Calculated properties

Compound, Space group, System, Theory, Remark, Result
half-Heusler CoTiAs, -, under 16 GPa pressure, DFT-HSE06, -, computed band-gap energy 1.92 eV
B3PAsSb, Cm, -, PET-OMAD-S (machine-learned potential), -, ΔHf 0.01 eV atom⁻¹
MgGeP2O8, "C2/m, #12", uniaxial [001] strain of +2%, DFT-r2SCAN, -, low-frequency dielectric constant 9.1
Al2Se2Te, "I4_1md, #109", -, DFT-PBEsol, without LO-TO splitting, highest-frequency Γ mode without LO–TO splitting 427 cm-1
CsNa2RhCl6, R-3, at 4 GPa, MN12-SX, -, computed minimum vertical band gap 4.377 eV
SnZrO4, "P-42_1m, #113", 2/2 superlattice, G0W0+BSE, -, refractive index at λ = 589 nm from the Bethe–Salpeter equation 2.080
Pd5Sn, R32, -, DFT (LDA), doubtful: it includes the strain energy of another functional's geometry, ΔHf -0.33 eV atom⁻¹
AlGa2ScN4, "P-4m2, #115", -, DFT-r2SCAN, -, V/N 11.9 Å³ per atom
AlIn2Ti3, "P4/mmm, #123", constrained to the Sc3In2Al lattice, DFT-r2SCAN, -, ab-plane electron-phonon resistivity at 300 K 37.54 μΩ-cm; ρph(300 K) along c 149.4 μΩ-cm; electron-phonon mass enhancement parameter λ 0.417; conduction-electron mean free path at 300 K 3.231 nm
ZnPt3Ag2, "P4/mmm, #123", -, DFT-HSE06, -, incompressibility 166 GPa
Ag2CaAs2, "I4/mmm, #139", -, r²SCAN+SOC, -, density of electronic states g(E) within roughly 0.2 eV on either side of the Fermi level 0.370 states/eV per atom
PbSb2O6, C2/m, on the lattice of PbV2O6, DFT-HSE06, -, softest optical mode frequency at q = 0 (negative if unstable) 51.06 cm-1
BaPBiO6, "P312, #149", -, DFT-HSE06, doubtful, direction-averaged hole mass mh (harmonic mean) 5.604 m0
magnesium hexafluorostannate, "R-3, #148", -, DFT (LDA), -, computed band-gap energy 5.14 eV
AlAcLi2Te2SeS, "Cm, #8", -, DFT-PBEsol, -, mean electronic dielectric constant ε∞ 7.754; orientationally averaged refractive index in the long-wavelength limit 2.785
ZnPtGe4N4, "P4_2/mcm, #132", -, DFT-PBEsol, -, mean electronic dielectric constant ε∞ 5.105; orientationally averaged refractive index in the long-wavelength limit 2.259